Simulation summary

## the reaction MoI4* → MoI3* + I* on Si-terminated tetragonal MoSi2(112) precovered with 4.0 N(CH3)2 per nm², 1.24 nm² cell
harmonic transition-state theory on RPBE//rev-vdW-DF2 results
remark: it may split as it lands; the saddle has no imaginary mode on a rigid slab; the layer rearranges into a higher form than its reference, and a lower one may exist; may be too fast, as any rise to the separated fragments isn't counted; the reactant is unbound in this method, so this means little
log10 of the forward rate constant in s⁻¹ (200 °C): -5.1
log10 of the forward rate constant in s⁻¹ (300 °C): -2.2
log10 of the forward rate constant in s⁻¹ (400 °C): -0.1

## amorphous In-Ga-Zn oxide (In:Ga:Zn = 3:1:1), O atom (bonded to 3 In and 1 Zn at 1.97 to 2.22 Å), defect-free, quenched sample 8
r²SCAN results
remark: such values missed their lab check; a learned potential made the glass
quadrupole coupling C_Q of ¹⁷O: 0.90 MHz
field-gradient asymmetry η: 0.53